{"formula": "HgTe2Zn", "sg": "P3m1", "case": "biaxial ε∥ = -3%, (11-20) plane", "xc": "optB86b-vdW+U", "remark": "doubtful: the gap is so narrow that the bands may be crossed or inverted", "calculated minimum vertical band gap [eV]": 0.049}